Relaxed structures from a DFT study of Si on Hf's site next to Zr on Hf's site in HfO2 (Pca21)

They can include metastable forms, forms that only their symmetry keeps from distorting, and reference structures, such as a clean host or a free molecule. Many lattices were held, and may come from another functional. Learned potentials proposed many of the starting structures, and made any amorphous part.

A supercell with the defect (30 Hf, 64 O, 1 Si and 1 Zr atoms), relaxed in r2SCAN:
96
Lattice="10.4922 0 0 0 5.0301 10.1176 5.2461 -10.0602 0" pbc="T T T"
Hf 5.393 -8.874 0.001
Hf 10.664 -8.894 0.011
Hf 8.046 -6.214 0.012
Hf 10.658 -3.855 0.027
Hf 5.432 -3.839 0.008
Hf 2.808 -1.166 0.002
Hf 8.035 -1.154 0.028
O 4.028 -4.859 1.222
O 4.029 0.197 1.223
O 6.655 -5.228 1.255
O 11.894 -5.228 1.273
O 9.284 -4.863 1.287
O 1.381 -0.219 1.261
O 9.252 0.202 1.285
O 6.65 -0.213 1.366
O 3.347 -2.219 1.742
O 5.904 -7.886 1.794
O 11.189 -7.874 1.777
O 8.564 -7.204 1.84
O 13.767 -7.196 1.839
O 5.949 -2.87 1.808
O 11.185 -2.867 1.825
O 8.566 -2.212 1.776
Hf 5.049 -6.203 2.518
Hf 10.327 -6.242 2.547
Hf 7.684 -3.882 2.53
Hf 12.943 -3.856 2.514
Hf 10.268 -1.182 2.534
Hf 2.396 1.158 2.508
Hf 5.023 -1.135 2.595
Hf 7.61 1.202 2.62
O 3.519 -0.078 3.592
O 11.702 -5.261 3.818
O 6.44 -5.221 3.785
O 9.086 -4.949 3.818
O 3.828 -4.848 3.784
O 11.521 -0.164 3.818
O 8.908 0.104 3.826
O 6.067 0.154 3.919
O 14.984 -7.231 4.31
O 12.408 -2.871 4.317
O 7.141 -2.811 4.285
O 4.535 -2.211 4.348
O 9.764 -2.235 4.337
O 1.895 2.148 4.33
O 9.861 -7.477 4.417
O 7.105 2.158 4.491
Zr 8.056 -6.287 5.086
Hf 13.287 -6.186 5.08
Hf 5.426 -3.864 5.05
Hf 10.678 -3.878 5.064
Hf 2.774 -1.184 5.053
Hf 10.632 1.186 5.086
Hf 8.053 -1.239 5.155
Si 5.574 1.357 5.173
O 4.286 0.311 6.046
O 6.678 -5.215 6.318
O 9.326 -4.847 6.34
O 14.541 -4.816 6.331
O 6.751 -0.16 6.335
O 11.979 -0.143 6.341
O 11.936 -5.202 6.359
O 9.345 0.164 6.359
O 5.944 2.147 6.725
O 6.01 -2.819 6.834
O 11.254 -2.827 6.84
O 8.634 -2.196 6.904
O 3.379 -2.093 6.886
O 0.724 2.205 6.859
O 3.345 2.894 6.926
O 8.598 2.867 6.872
Hf 5.136 -1.085 7.488
Hf 10.364 -6.209 7.595
Hf 15.575 -6.188 7.607
Hf 7.711 -3.879 7.603
Hf 12.983 -3.807 7.6
Hf 10.378 -1.174 7.625
Hf 2.47 1.216 7.603
Hf 7.741 1.173 7.595
O 6.469 -5.21 8.848
O 9.111 -4.845 8.839
O 6.483 -0.18 8.846
O 3.869 0.2 8.757
O 11.729 -5.208 8.885
O 14.336 -4.829 8.863
O 11.732 -0.177 8.87
O 9.1 0.195 8.872
O 7.145 2.207 9.341
O 7.184 -2.879 9.418
O 12.418 -2.847 9.385
O 9.806 -2.169 9.41
O 4.557 -2.15 9.384
O 1.911 2.172 9.395
O 4.551 2.855 9.369
O 9.783 2.87 9.407
Hf 13.311 -1.17 10.096

A supercell with the defect (30 Hf, 64 O, 1 Si and 1 Zr atoms), relaxed in HSE06:
96
Lattice="10.4922 0 0 0 5.0301 10.1176 5.2461 -10.0602 0" pbc="T T T"
Hf 5.391 -8.869 0.006
Hf 10.663 -8.891 0.016
Hf 8.043 -6.218 0.021
Hf 10.653 -3.85 0.039
Hf 5.433 -3.833 0.017
Hf 2.807 -1.165 0.012
Hf 8.031 -1.157 0.034
O 4.04 -4.868 1.222
O 4.039 0.189 1.221
O 6.668 -5.215 1.261
O 11.907 -5.214 1.277
O 9.294 -4.874 1.29
O 1.392 -0.204 1.263
O 9.264 0.188 1.28
O 6.657 -0.201 1.37
O 3.355 -2.228 1.73
O 5.911 -7.871 1.78
O 11.194 -7.861 1.765
O 8.57 -7.215 1.83
O 13.774 -7.207 1.825
O 5.958 -2.857 1.796
O 11.191 -2.854 1.816
O 8.574 -2.225 1.761
Hf 5.045 -6.206 2.525
Hf 7.682 -3.877 2.539
Hf 12.941 -3.849 2.521
Hf 10.263 -1.181 2.541
Hf 2.387 1.165 2.518
Hf 10.323 -6.244 2.555
Hf 5.018 -1.132 2.6
Hf 7.603 1.207 2.627
O 3.495 -0.098 3.58
O 6.424 -5.208 3.789
O 11.686 -5.247 3.823
O 9.069 -4.962 3.82
O 3.812 -4.861 3.785
O 11.497 -0.139 3.817
O 8.875 0.077 3.818
O 6.041 0.178 3.915
O 7.136 -7.893 4.322
O 14.974 -7.246 4.297
O 12.403 -2.859 4.308
O 7.136 -2.802 4.279
O 9.763 -2.251 4.323
O 4.532 -2.221 4.333
O 9.845 -7.474 4.407
O 7.092 2.175 4.468
Zr 8.054 -6.282 5.099
Hf 13.285 -6.191 5.086
Hf 5.428 -3.857 5.06
Hf 10.682 -3.875 5.075
Hf 2.782 -1.189 5.062
Hf 10.641 1.2 5.101
Hf 8.069 -1.256 5.17
Si 5.557 1.369 5.155
O 4.32 0.298 6.028
O 6.693 -5.206 6.321
O 9.343 -4.867 6.339
O 14.555 -4.828 6.333
O 12.005 -0.125 6.345
O 11.952 -5.195 6.365
O 6.785 -0.185 6.357
O 9.369 0.147 6.359
O 5.952 2.146 6.701
O 6.023 -2.813 6.825
O 11.274 -2.813 6.827
O 8.663 -2.224 6.895
O 3.399 -2.105 6.87
O 0.734 2.221 6.853
O 8.609 2.849 6.853
O 3.353 2.882 6.916
Hf 5.145 -1.082 7.487
Hf 10.366 -6.22 7.6
Hf 15.57 -6.191 7.617
Hf 7.711 -3.878 7.613
Hf 12.987 -3.803 7.605
Hf 10.384 -1.181 7.637
Hf 2.463 1.23 7.625
Hf 7.741 1.169 7.599
O 9.101 -4.858 8.839
O 3.856 0.187 8.751
O 6.456 -5.2 8.85
O 11.717 -5.198 8.889
O 14.323 -4.84 8.864
O 6.469 -0.166 8.855
O 11.718 -0.164 8.878
O 9.086 0.182 8.874
O 7.132 2.222 9.32
O 7.177 -2.869 9.405
O 12.408 -2.833 9.368
O 4.548 -2.16 9.374
O 9.798 -2.178 9.403
O 1.897 2.187 9.392
O 4.538 2.841 9.356
O 9.77 2.859 9.393
Hf 13.313 -1.173 10.102

A supercell with the defect (30 Hf, 64 O, 1 Si and 1 Zr atoms), relaxed in PBEsol:
96
Lattice="10.4922 0 0 0 5.0301 10.1176 5.2461 -10.0602 0" pbc="T T T"
Hf 5.395 -8.874 0
Hf 10.665 -8.897 0.009
Hf 8.05 -6.216 0.009
Hf 10.661 -3.858 0.024
Hf 5.433 -3.843 0.001
Hf 8.04 -1.154 0.025
O 4.026 -4.858 1.227
O 4.026 0.196 1.228
O 6.651 -5.234 1.252
O 11.891 -5.234 1.277
O 9.283 -4.865 1.294
O 1.378 -0.223 1.264
O 9.249 0.204 1.291
O 6.648 -0.218 1.36
O 3.342 -2.218 1.741
O 5.903 -7.892 1.797
O 11.19 -7.882 1.778
O 8.565 -7.206 1.839
O 13.768 -7.196 1.838
O 5.948 -2.88 1.809
O 11.184 -2.872 1.826
O 8.567 -2.21 1.779
Hf 5.05 -6.204 2.516
Hf 7.684 -3.889 2.525
Hf 12.942 -3.861 2.511
Hf 10.27 -1.183 2.532
Hf 2.399 1.153 2.507
Hf 10.329 -6.248 2.552
Hf 5.023 -1.14 2.588
Hf 7.612 1.194 2.613
O 3.533 -0.07 3.602
O 11.708 -5.265 3.821
O 6.449 -5.229 3.787
O 9.092 -4.951 3.825
O 3.834 -4.846 3.788
O 11.534 -0.174 3.824
O 8.925 0.111 3.831
O 6.085 0.134 3.902
O 14.988 -7.226 4.312
O 12.406 -2.876 4.315
O 7.142 -2.817 4.281
O 4.531 -2.211 4.347
O 9.76 -2.229 4.34
O 1.897 2.144 4.332
O 9.87 -7.475 4.433
O 7.118 2.146 4.499
Hf 5.429 -3.868 5.043
Hf 2.769 -1.185 5.049
Zr 8.067 -6.294 5.084
Hf 13.289 -6.184 5.079
Hf 10.677 -3.88 5.059
Hf 8.046 -1.234 5.145
Hf 10.631 1.183 5.08
Si 5.605 1.331 5.2
O 4.262 0.307 6.066
O 6.677 -5.218 6.319
O 9.316 -4.836 6.345
O 14.541 -4.811 6.335
O 11.964 -0.15 6.344
O 6.716 -0.106 6.295
O 11.932 -5.199 6.36
O 9.33 0.174 6.364
O 6.012 -2.809 6.823
O 11.244 -2.83 6.841
O 5.946 2.161 6.753
O 8.616 -2.174 6.904
O 3.37 -2.091 6.89
O 0.722 2.2 6.858
O 3.342 2.9 6.927
O 8.596 2.878 6.879
Hf 5.125 -1.087 7.488
Hf 10.358 -6.198 7.594
Hf 15.578 -6.186 7.603
Hf 7.709 -3.878 7.597
Hf 12.978 -3.809 7.599
Hf 10.374 -1.169 7.62
Hf 2.47 1.211 7.595
Hf 7.743 1.182 7.597
O 9.11 -4.839 8.845
O 6.49 -0.185 8.834
O 3.871 0.203 8.769
O 6.471 -5.208 8.851
O 11.731 -5.211 8.886
O 14.339 -4.827 8.867
O 11.735 -0.181 8.873
O 9.104 0.198 8.879
O 7.182 -2.881 9.416
O 12.419 -2.852 9.388
O 9.806 -2.169 9.406
O 4.557 -2.147 9.379
O 1.912 2.169 9.39
O 7.152 2.198 9.353
O 4.554 2.86 9.373
O 9.788 2.873 9.407
Hf 13.311 -1.17 10.096
Hf 2.809 3.863 10.116

A supercell with the defect (30 Hf, 64 O, 1 Si and 1 Zr atoms), relaxed in RPBE:
96
Lattice="10.4922 0 0 0 5.0301 10.1176 5.2461 -10.0602 0" pbc="T T T"
Hf 10.666 -8.899 0
Hf 8.051 -6.213 0
Hf 10.667 -3.861 0.012
Hf 8.043 -1.151 0.018
O 6.638 -5.249 1.244
O 4.012 -4.846 1.222
O 4.013 0.209 1.222
O 11.877 -5.249 1.266
O 9.271 -4.851 1.284
O 1.367 -0.239 1.254
O 9.233 0.222 1.285
O 6.637 -0.232 1.352
O 5.89 -7.912 1.82
O 11.177 -7.898 1.792
O 5.933 -2.897 1.831
O 11.171 -2.89 1.843
O 3.33 -2.204 1.759
O 8.551 -2.193 1.8
O 8.551 -7.19 1.858
O 13.754 -7.18 1.862
Hf 5.053 -6.203 2.511
Hf 10.33 -6.249 2.545
Hf 7.687 -3.894 2.519
Hf 12.943 -3.865 2.505
Hf 10.272 -1.182 2.523
Hf 2.407 1.147 2.5
Hf 5.028 -1.142 2.584
Hf 7.614 1.192 2.605
O 3.567 -0.039 3.613
O 11.72 -5.28 3.811
O 6.469 -5.25 3.781
O 9.106 -4.943 3.819
O 3.849 -4.833 3.78
O 11.559 -0.192 3.812
O 8.951 0.134 3.822
O 6.122 0.099 3.915
O 15.002 -7.209 4.335
O 12.418 -2.89 4.333
O 7.154 -2.83 4.296
O 9.884 -7.484 4.448
O 4.543 -2.196 4.369
O 9.764 -2.206 4.359
O 1.911 2.127 4.352
O 7.129 2.124 4.528
Hf 5.429 -3.875 5.034
Hf 10.672 -3.876 5.049
Hf 2.772 -1.178 5.038
Zr 8.069 -6.299 5.075
Hf 13.287 -6.184 5.074
Hf 8.024 -1.209 5.121
Hf 10.629 1.174 5.067
Si 5.612 1.319 5.219
O 4.233 0.328 6.076
O 6.664 -5.233 6.308
O 11.914 -5.209 6.348
O 9.297 -4.818 6.334
O 14.526 -4.797 6.326
O 11.941 -0.167 6.329
O 6.684 -0.096 6.286
O 9.304 0.195 6.351
O 5.989 -2.827 6.844
O 5.932 2.153 6.779
O 11.22 -2.848 6.864
O 3.345 -2.07 6.912
O 8.581 -2.143 6.914
O 0.705 2.177 6.877
O 3.322 2.919 6.944
O 8.576 2.903 6.907
Hf 5.12 -1.091 7.491
Hf 10.355 -6.189 7.586
Hf 15.583 -6.186 7.595
Hf 7.709 -3.874 7.585
Hf 12.976 -3.812 7.591
Hf 10.364 -1.163 7.604
Hf 2.48 1.198 7.571
Hf 7.742 1.187 7.594
O 6.487 -5.221 8.841
O 9.123 -4.822 8.835
O 6.506 -0.201 8.827
O 3.887 0.22 8.767
O 11.745 -5.225 8.875
O 14.354 -4.812 8.857
O 11.752 -0.199 8.855
O 9.121 0.215 8.868
O 7.196 -2.896 9.436
O 12.437 -2.873 9.412
O 9.82 -2.154 9.418
O 4.574 -2.13 9.401
O 1.933 2.148 9.402
O 7.17 2.179 9.381
O 4.573 2.878 9.391
O 9.807 2.891 9.429
Hf 5.398 -3.847 10.113
Hf 13.308 -1.169 10.09
Hf 5.432 1.183 10.114
Hf 2.809 3.861 10.105
